Simulation summary

Q: What does PBEsol ΔSCF on r2SCAN+rVV10 geometries give for a surface Ti atom (bonded to 5 O, and to O of the adsorbate; 0.6 Å below the adsorbate-free surface's top heavy atom) beside intact adsorbed AlMe2(OiPr) on TiO2(101) (anatase, clean surface) (coverage 0.86 per nm²) (remark: its lab check passed, but had no case like this; its calibration, in a metal, may not carry over; less sure, as electrons probably drifted into a level that the hole pulls down; less sure for a transition metal in a compound)?
A: The BE(Ti 2p3/2) relative to E_vac of the surface prior to adsorption (single-line experimental calibration) is 462.96 eV.

Task: estimate the PBEsol ΔSCF on r2SCAN+rVV10 geometries result for a surface Ti atom (bonded to 8 Si, and to Cl and Mo of the adsorbate; level with the adsorbate-free surface's top heavy atom) beside intact adsorbed MoOCl4 on bare C54-TiSi2(001) (coverage 0.64 per nm²) (remark: its lab check passed, but had no case like this; the thin slab distorts; the surface is metastable, as it has a lower form; partly dissociated, with a bond stretched by over 18%; its calibration, in a metal, may not carry over; at best metastable, as a reacted form is lower).
Answer: Ti 2p3/2 binding energy (referenced to the Fermi level, calibrated to one measured line) 454.00 eV

Task: estimate the PBEsol ΔSCF on r2SCAN+rVV10 geometries result for a Ti atom (bonded to 4 I, and to O of the surface) of intact adsorbed TiI4 on monoclinic HfO2(-111) hydroxylated to 2.3 bridged and 2.3 terminal OH groups/nm² (coverage 0.76 per nm²) (remark: its lab check passed, but had no case like this; its calibration, in a metal, may not carry over; a bond of the surface opens; less sure, as electrons probably drifted into a level that the hole pulls down; less sure for a transition metal in a compound).
Answer: BE(Ti 2p3/2) relative to E_vac of the surface prior to adsorption (single-line experimental calibration) 461.83 eV

Q: What does PBEsol ΔSCF on r2SCAN+rVV10 geometries give for a surface Ti atom (bonded to 5 N, and to C of the adsorbate; 0.1 Å below the adsorbate-free surface's top heavy atom) beside the adsorbed product of the step CCTBA → CO* + C11H10Co2O5* (CCTBA dissociates at its Co-C bond) on bare (100) face of TiN (coverage 0.86 per nm²) (remark: its lab check passed, but had no case like this; its calibration, in a metal, may not carry over; the product may have lower forms)?
A: The Ti 2p3/2 binding energy (referenced to the Fermi level, calibrated to one measured line) is 454.65 eV.

Q: What does RPBE ΔSCF on r2SCAN+rVV10 geometries give for a surface Ti atom (bonded to H and 9 Ti; level with the adsorbate-free surface's top heavy atom; one of 4 alike) beside the adsorbed product of the step H2 → H* + H* (H2 dissociates at a bond to H) on clean Ti(0001) surface (coverage 0.84 per nm²) (remark: its lab check passed, but had no case like this; the product may have lower forms)?
A: The Ti 2p3/2 binding energy (referenced to the Fermi level, calibrated to one measured line) is 453.75 eV and the Ti 2p3/2 core-level shift with respect to the substrate line is 0.02 eV.